Calculated properties

With optB88-vdW, we obtain for NaTlCdSe2 (C2/m, No. 12) a mh* (harmonic average over directions) of 0.482 m0. With PBEsol+D3(BJ), we obtain for AsSeCl (R3m) a mh* (harmonic average over directions) of 0.676 m0. Calculations on Cs2Mg2PBi (P4mm, No. 99) with r2SCAN+D4 yield a mh* (harmonic average over directions) of 0.553 m0. With DFT (r2SCAN), we obtain for Be2TeO (Cm, No. 8) a mh* (harmonic average over directions) of 0.615 m0, a shear modulus (VRH average) of 29.82 GPa, a polycrystalline Young's modulus (Hill) of 75.63 GPa, a largest normal-mode wavenumber at the simulation cell's Brillouin-zone center of 1021 cm^-1, a Poisson's ratio from the Hill-averaged bulk and shear moduli of 0.268 and a longitudinal sound velocity vl (polycrystalline) of 4.839 km/s. Calculations on Ba3La3YO9 (R3, No. 146) with r2SCAN+D3(BJ) yield a mh* (harmonic average over directions) of 1.563 m0. With DFT-PBEsol, we obtain for KSnSe2S (P-1, No. 2) a mh* (harmonic average over directions) of 1.348 m0, a shear modulus (VRH average) of 7.59 GPa, a polycrystalline Young's modulus (Hill) of 19.99 GPa, a largest normal-mode wavenumber at the simulation cell's Brillouin-zone center of 436.0 cm^-1, a Poisson's ratio from the Hill-averaged bulk and shear moduli of 0.317 and a longitudinal sound velocity vl (polycrystalline) of 2.699 km/s. Calculations on In2Al3As3P2 (Imm2, No. 44) with MS2 yield a mh* (harmonic average over directions) of 0.272 m0. Calculations on Ba3Lu2O6 (I4/mmm, No. 139) with DFT-PBEsol yield a mh* (harmonic average over directions) of 1.698 m0, a shear modulus (VRH average) of 41.13 GPa, a polycrystalline Young's modulus (Hill) of 108.1 GPa, a C11 of 145.6 GPa and a C12 of 96.23 GPa. Calculations on K2Ca2PAs (P4mm, No. 99) with rMS-RPBEl (remark: doubtful) yield a mh* (harmonic average over directions) of 3.042 m0. Calculations on In3AlO6 (R-3, No. 148) with DFT (LDA) (remark: doubtful) yield a mh* (harmonic average over directions) of 3.987 m0. Calculations on GaNbF6 (Fm-3m, No. 225) with DFT (r2SCAN) yield a mh* (harmonic average over directions) of 0.980 m0. Calculations on B5Bi2As2Sb (R3m, No. 160) with revTPSS (remark: doubtful: the gap is so narrow that the bands may be inverted) yield a mh* (harmonic average over directions) of 0.177 m0. With hybrid DFT (HSE06), we obtain for InB3N4 (Cm, No. 8) (remark: doubtful) a mh* (harmonic average over directions) of 0.828 m0. Calculations on Sr2AuBiO6 (C2/m, No. 12) with optB86b-vdW yield a mh* (harmonic average over directions) of 2.970 m0. Calculations on Ba2SnS4 (Ama2, No. 40) with DFT-PBEsol yield a mh* (harmonic average over directions) of 0.758 m0, a shear modulus (VRH average) of 15.05 GPa, a polycrystalline Young's modulus (Hill) of 38.94 GPa, a Poisson's ratio from the Hill-averaged bulk and shear moduli of 0.293 and a longitudinal sound velocity vl (polycrystalline) of 3.491 km/s. Calculations on Mg4SiGeO8 (P3m1, No. 156) with r2SCAN-L yield a mh* (harmonic average over directions) of 3.643 m0 and a mixing energy relative to Mg2SiO4 and Mg2GeO4 in the P-3m1 structure of 1.313 meV atom⁻¹. With DFT-PBEsol, we obtain for Cs2GeCl5I (I4mm) a mh* (harmonic average over directions) of 0.992 m0, a shear modulus (VRH average) of 6.10 GPa, a polycrystalline Young's modulus (Hill) of 15.41 GPa, a C11 of 21.14 GPa and a C12 of 5.92 GPa. With DFT-PBEsol, we obtain for Ga2SiS (I-42d) (remark: doubtful) a mh* (harmonic average over directions) of 0.240 m0. With DFT-PBEsol, we obtain for CdAl2GeN4 (I-42m, No. 121) (remark: doubtful) a mh* (harmonic average over directions) of 2.142 m0. Calculations on Cs3KAu2P2 (Pm, No. 6) with vdW-DF yield a mh* (harmonic average over directions) of 1.448 m0. With r2SCAN+D3(BJ), we obtain for Sb8Te3S9 (Pm, No. 6) a mh* (harmonic average over directions) of 0.699 m0, a largest normal-mode wavenumber at the simulation cell's Brillouin-zone center of 332.0 cm^-1 and a mixing energy relative to Sb2S3 and Sb2Te3 in the Pnma structure of 21.58 meV atom⁻¹. Calculations on Sr2AlNbO6 (P4/mmm, No. 123) with DFT (LDA) yield a mh* (harmonic average over directions) of 1.232 m0. With optPBE-vdW, we obtain for Pb5STe4 (C2/m) (remark: doubtful) a mh* (harmonic average over directions) of 0.149 m0. Calculations on Ca4O4Br3Cl (Cm, No. 8) with HSE06+D3(BJ) yield a mh* (harmonic average over directions) of 1.132 m0, a largest normal-mode wavenumber at the simulation cell's Brillouin-zone center of 960.2 cm^-1 and a mixing energy relative to CaOCl and CaOBr in the C2/m structure of 1.044 meV atom⁻¹.